## (301)-oriented SbSBr surface [No. 62]
r2SCAN+rVV10 results
E_surf: 0.23 J/m²

## Ag16CdIn15Se16S15I [No. 1]
HSEsol results
average volume per atom: 25.7 Å³/atom

## Y2Zn2S5 [C2/c]
DFT (r2SCAN) results
average volume per atom: 23.2 Å³/atom

## ordered BaSn0.5Ge0.5O3 [No. 225]
DFT (r2SCAN) results
crystallographic density D_x: 7.20 g/cm³
energy relative to competing phases: 84 meV atom⁻¹
E_coh: 5.22 eV atom⁻¹